{"formula": "Rb3CdB5O10", "sg": "P21/c", "xc": "DFT-r2SCAN", "effective electron mass at 13° to the c direction [m0]": 0.56, "electron eff. mass (13° off the (100) normal) [m0]": 0.59, "me* along b [m0]": 0.64}